Calculated properties

transition-state theory on optB88-vdW//r²SCAN+rVV10 predicts that the reaction Ru(EtCp)2 → C14H17Ru* + H* (by C-H scission, on the surface's metal atoms; Ru(EtCp)2 = bis(ethylcyclopentadienyl)ruthenium) at a full inhibitor layer of aniline (bound by aniline → C6H6N* + ½ H2; 3.5 per nm²) on W(110), with half a layer of O in threefold hollows (2×1) (1.70 nm² cell, gas at 10 Pa) (remark: not checked against measurements; an unconfirmed saddle; assumes that the H is carried off; the inhibitors move aside, over an unknown barrier; with estimated vibrations) has a log10 of the net rate per site in s⁻¹ at 150 °C, ignoring competing reactions of -22.2, a log10 of the net rate per site in s⁻¹ at 250 °C, ignoring competing reactions of -18.1 and a log10 of the net rate per site in s⁻¹ at 350 °C, ignoring competing reactions of -15.4.
transition-state theory on r²SCAN+rVV10 gives the reaction Mo(CO)6 → Mo(CO)5* + CO* at a full inhibitor layer of octylphosphonic acid (bound by OctPO3H2 → PC8H18O3* + ½ H2; 5.0 per nm²) on TiN(100) (clean surface) (1.78 nm² surface unit cell, gas-phase pressure of 10 Pa) (remark: not checked against measurements; a surface atom is drawn up, over an unknown barrier; from a constrained structure, not a true saddle; with estimated vibrations) a log10 of the frequency factor for reaction of the adsorbed molecule in s⁻¹ at 250 °C of 10.6 and a log10[k(250 °C)/s⁻¹] for the adsorbed precursor state reacting of -42.3.
r²SCAN+rVV10 gives the reaction SiH3Cl → SiH3* + Cl* on amorphous HfO2 with 6.7 OH per nm² (1.19 nm² cell) (remark: this method missed its lab check on barriers; a lower path may exist; an adduct forms first, over the path's highest saddle; one patch of a glass that a learned potential made) an Ea from the adsorbed state of 0.08 eV, a transition-state energy (relative to the separated reactants, after an earlier step) of -0.60 eV and a transition-state energy of an earlier step on adsorption (relative to the separated reactants) of -0.34 eV.
r²SCAN+rVV10 gives the reaction [C8H18O3P]* + Mo(CO)6 → [C8H18O3P]Mo(CO)5* + CO at a full inhibitor layer of octylphosphonic acid (bound by OctPO3H2 + NH2* → PC8H18O3* + NH3; 4.3 per nm²) on amorphous Si3N4 with surface densities of 4.3 NH2 and 4.3 NH per nm² (supercell area of 1.16 nm²) (remark: not checked against measurements; from a constrained structure, not a true saddle; its edge-sharing tetrahedra may be unusually reactive; one patch of a glass that a learned potential made; the slab has a lower form) a ΔE‡ relative to the separated reactants of 3.92 eV and an Ea from the adsorbed state of 4.41 eV.
transition-state theory on rev-vdW-DF2//r²SCAN+rVV10 predicts that tricarbonyl(trimethylenemethane)ruthenium adsorbed on a full inhibitor layer of (tert-butyl)(dimethylamino)dimethylsilane (bound by SiMe2(tBu)(NMe2) → SiC8H20N* + ½ H2; 1.9 per nm²), less one molecule per cell, on clean (0001) facet of Ru (supercell area of 1.57 nm²) (remark: not checked against measurements; with estimated vibrations) has a kB T² d ln k_des/dT for molecular desorption at 250 °C of 2.74 eV, a log10(k_des/s⁻¹) for molecular desorption at 150 °C of -14.5, a log10(k_des/s⁻¹) for molecular desorption at 250 °C of -8.2 and a log10(k_des/s⁻¹) for molecular desorption at 350 °C of -4.0.
optB88-vdW//r²SCAN+rVV10 gives the reaction RuCp2 → C10H9Ru* + H* (by C-H scission, on the surface's metal atoms; RuCp2 = bis(cyclopentadienyl)ruthenium) on Mo(110) with a (2×1) array of threefold-coordinated O adatoms at a coverage of 0.5 ML (supercell area of 1.12 nm²) (remark: not checked against measurements) a reaction energy with the products still adsorbed, referenced to the separated reactants of -0.75 eV.
r²SCAN+rVV10 predicts that bis(cyclopentadienyl)dimethylhafnium adsorbed on a full inhibitor layer of pyridine (bound by pyridine → C5H4N* + ½ H2; 4.7 per nm²), less one molecule per cell, on clean (111) facet of Cu (supercell area of 1.48 nm²) has a closest Hf···H contact, Hf of the molecule to H of an inhibitor of 3.34 Å, a height of the precursor's Hf relative to the undisturbed layer's topmost non-H atom of 2.6 Å and an adsorbate net charge from Bader analysis of -0.02 e.
ωB97M-V//r²SCAN+rVV10 gives the reaction O-H* + Ru(EtCp)2 → O-Ru(EtCp)* + EtCpH (Ru(EtCp)2 = bis(ethylcyclopentadienyl)ruthenium) at a full inhibitor layer of octylphosphonic acid (bound by OctPO3H2 + OH* → PC8H18O3* + H2O; 4.1 per nm²), less one molecule per cell, on OH-terminated amorphous SiO2 (4.1 OH nm⁻²) (supercell area of 1.45 nm²) (remark: not checked against measurements; from a constrained structure, not a true saddle; one patch of a glass that a learned potential made; the reference layer relaxed to a lower form; the slab has a lower form) a ΔE‡ relative to the separated reactants of 2.73 eV and an Ea from the adsorbed state of 3.60 eV.
HSE06-D3(BJ)//r²SCAN+rVV10 gives the reaction Mo(MeCp)(CO)2(NO) → Mo(CO)2(NO)* + MeCp* (Mo(MeCp)(CO)2(NO) = dicarbonyl(methylcyclopentadienyl)(nitrosyl)molybdenum) on native oxide of molybdenum, modeled as amorphous MoO3 with 4.1 OH per nm² (supercell area of 1.46 nm²) (remark: r2SCAN+rVV10 missed its lab check on barriers; a lower path may exist; a structure isn't fully relaxed; one patch of a glass that a learned potential made; the saddle may be that of another motion) an Ea from the adsorbed state of 2.31 eV and a ΔE‡ relative to the separated reactants of 1.25 eV.
transition-state theory on HSE06-D3(BJ)//r²SCAN+rVV10 gives the reaction GeCl4 → GeCl3* + Cl* (opening one of the surface's Si-Si bonds) on (110) face of silicon in which every outermost atom carries one hydrogen atom (1.25 nm² surface unit cell, gas-phase pressure of 10 Pa) (remark: r2SCAN+rVV10 missed its lab check on sticking probabilities; a lower path may exist; a structure isn't fully relaxed; with estimated vibrations) a log10[k(250 °C)/s⁻¹] for the adsorbed precursor state reacting of -18.7.
transition-state theory on r²SCAN+rVV10 predicts that the reaction MoO2(acac)2 → MoO2(acac)* + acac* (MoO2(acac)2 = bis(acetylacetonato)dioxomolybdenum) on clean (111) facet of Pt (1.67 nm² surface unit cell, gas-phase pressure of 10 Pa) (remark: this method missed its lab check on sticking probabilities; a lower path may exist; a structure isn't fully relaxed; the saddle covers only part of the step; with estimated vibrations) has a log10 of the frequency factor for reaction of the adsorbed molecule in s⁻¹ at 250 °C of 15.4 and a log10[k(250 °C)/s⁻¹] for the adsorbed precursor state reacting of -0.3.
transition-state theory on HSE06-D3(BJ)//r²SCAN+rVV10 predicts that the reaction Ge-H* + PH2(tBu) → Ge-PH(tBu)* + H2 (PH2(tBu) = (tert-butyl)phosphine) on 2×1-reconstructed Ge(100) with both atoms of each dimer terminated by one H apiece (1.28 nm² surface unit cell, gas-phase pressure of 10 Pa) (remark: r2SCAN+rVV10 missed its lab check on sticking probabilities; with estimated vibrations) has an activation energy of the reaction from the adsorbed state, from the local Arrhenius slope at 250 °C of 1.85 eV, a log10[k(250 °C)/s⁻¹] for the adsorbed precursor state reacting of -5.9, a log10 of the rate constant of the reverse reaction in s⁻¹ at 250 °C of -7.0 and a log10 of the reaction probability per surface collision at 250 °C of -18.5.
rev-vdW-DF2//r²SCAN+rVV10 gives the reaction C8H17S* + H2 → OctSH + H* at a full inhibitor layer of 1-octanethiol (bound by OctSH + OH* → C8H17S* + H2O; 4.5 per nm²) on OH-terminated amorphous Al2O3 (7.2 OH nm⁻²) (supercell area of 1.11 nm²) (remark: r2SCAN+rVV10 missed its lab check on layers' densities and losses; one patch of a glass that a learned potential made; the slab has a lower form) an Ea from the adsorbed state of 1.43 eV, a ΔE‡ relative to the separated reactants of 1.40 eV, a reaction energy with the products still adsorbed, referenced to the separated reactants of 0.74 eV, a ΔE_rxn (separated reactants → separated products) of 1.66 eV and a desorption energy of the gaseous by-product of 0.92 eV.
HSE06-D3(BJ)//r²SCAN+rVV10 predicts that MoO2Cl2 adsorbed on a full inhibitor layer of butanethiol (bound by BuSH + OH* → C4H9S* + H2O; 5.7 per nm²) on wurtzite CoO(0001) with 5.7 bridging OH per nm² (a model of cobalt's native oxide) (1.40 nm² cell) (remark: not checked against measurements) has an E_ads of the molecule (negative = bound) of -0.26 eV.
RPBE//r²SCAN+rVV10 predicts that the reaction Ru(EtCp)2 → C14H17Ru* + H* (by C-H scission; Ru(EtCp)2 = bis(ethylcyclopentadienyl)ruthenium) on TiC(100) (clean surface) (supercell area of 1.21 nm²) (remark: not checked against measurements) has a reaction energy with the products still adsorbed, referenced to the separated reactants of 1.93 eV.
r²SCAN+rVV10 gives the reaction Si-H* + RuO4 → Si-(RuO4·H)* on dimerized (100) face of Si0.5Ge0.5 (2×1 reconstruction, every dimer atom singly H-terminated) (supercell area of 1.22 nm²) (remark: one random arrangement of the alloy) a dTS(H–O) of the bond formed in the reaction of 2.21 Å, a dTS(O–Si) of the bond formed in the reaction of 2.21 Å, a Si–H separation at the saddle point for the bond that breaks of 1.50 Å, a lower limit on the imaginary-mode wavenumber at the TS of 109 cm^-1 and a ZPE contribution to the energy of the transition state measured from the separated reactants of -0.02 eV.
transition-state theory on r²SCAN+rVV10 predicts that the reaction O-[C6H11]* + Ru(EtCp)2 → O-Ru(EtCp)* + [C6H11]EtCp (Ru(EtCp)2 = bis(ethylcyclopentadienyl)ruthenium) at a full inhibitor layer of 3-hexyne (bound by hexyne + H* → C6H11*; 2.8 per nm²) on Cu2O(100) with 5.6 bridging OH per nm² (a model of copper's native oxide) (1.43 nm² cell, gas at 10 Pa) (remark: not checked against measurements; from a constrained structure, not a true saddle; the final products' energy is unknown; with estimated vibrations) has a log10 of the net rate per site in s⁻¹ at 150 °C, ignoring competing reactions of -51.4, a log10 of the net rate per site in s⁻¹ at 250 °C, ignoring competing reactions of -41.6 and a log10 of the net rate per site in s⁻¹ at 350 °C, ignoring competing reactions of -35.0.